DFT results

According to LAK ΔSCF on r2SCAN geometries, an O atom (neighbours Zn at 1.92 Å (which has 3 O), Ga at 2.10 Å (5 O), In at 2.10 Å (5 O), In at 2.58 Å (6 O); 3.3 Å from the defect) at an O vacancy (charge 0; the missing O was bonded to 1 In, 1 Ga and 1 Zn; nearest metals Ga at 1.5 Å, In at 1.7 Å, Zn at 2.3 Å, In at 3.2 Å and Zn at 3.4 Å) in a-InGaZnO (In:Ga:Zn = 4:2:3) (remark: not checked against measurements; a learned potential made the glass) has a core-level O 1s binding-energy shift (relative to its element's mean in the defect-free film) of -0.08 eV.